First-principles data

HCHO* decomposition to HCO* and H* on the (111) face of iridium carrying 3.1 acetylacetonate groups per square nanometer, 1.61 nm² cell, acac: acetylacetonate by rev-vdW-DF2 (remark: this method missed its lab check on clean surfaces' barriers; the layer rearranges into a lower form than its reference; the layer has a lower arrangement that the search missed; the layer rearranges into a higher form than its reference, and a lower one may exist; the search may have missed a lower arrangement of the layer; the saddle is mainly another motion than the bond's breaking) -> reverse activation barrier from the separately adsorbed products 0.47 eV
hexagonal NbSi2 (P6222), Cr diffusion by exchange with a vacancy, substitutional on the Nb site, paired with a Nb vacancy, chemical potentials limited by the elemental phases or spontaneous vacancy formation, competing compounds neglected by optB86b-vdW on r²SCAN geometries (remark: the same calculation in r2SCAN missed its lab check; an upper bound; diffusion in real samples may be far faster) -> activation energy of diffusion with equilibrium vacancies (Nb-rich) 8.14 eV, activation energy of diffusion with equilibrium vacancies (Si-rich) 6.54 eV